Computed values

initially bare α-Al2O3(1-102) slab carrying 1.6 adsorbed HF per nm², surface unit cell of 1.22 nm² by r2SCAN+rVV10 (remark: from a provisional projection) -> mean ICOHP of the intact back bonds to O before the modification (surface Al bonded to 1 F of the added atoms) -5.00 eV, mean ICOHP of the intact back bonds to O after the modification (surface Al bonded to 1 F of the added atoms) -4.06 eV
OH-covered m-ZrO2(001) with 7.5 nm⁻² bridge-bonded OH, after one-for-one Br-for-OH exchange of 7.5 OH nm⁻², surface unit cell of 1.07 nm² by r2SCAN+rVV10 (remark: from a provisional projection) -> mean ICOHP of the intact back bonds to O before the modification (surface Zr bonded to 2 Br of the added atoms) -4.02 eV, mean ICOHP of the intact back bonds to O after the modification (surface Zr bonded to 2 Br of the added atoms) -4.64 eV
initially bare tetragonal SrTiO3(001), SrO-ended, after replacing 9.9 O per nm² by S, surface unit cell of 1.21 nm² by r2SCAN+rVV10 (remark: from a provisional projection; the slab may be too thin; this coverage is unstable against its neighbours, or a lower structure was missed) -> mean ICOHP of the intact back bonds to O before the modification (surface Sr bonded to 2 S of the added atoms) -0.54 eV, mean ICOHP of the intact back bonds to O after the modification (surface Sr bonded to 2 S of the added atoms) -0.50 eV